Simulation summary

formula, symmetry, functional, result
Hg4STe3, P3m1, WC, ΔH_f -0.16 eV atom⁻¹
HfPd2Ag, I4/mmm, PET-OMat-S (machine-learned potential), K_0 157 GPa